{"formula": "TiP2S6", "sg": "Fdd2", "xc": "LDA", "remark": "doubtful: it relaxed to a cell whose proportions differ from the given one's by over 8%", "computed minimum direct band gap [eV]": 1.306}
{"formula": "ordered InSe0.5S0.5", "sg": "P3m1", "case": "external pressure of 1.5 GPa", "xc": "RPBE+D3", "computed minimum direct band gap [eV]": 0.649}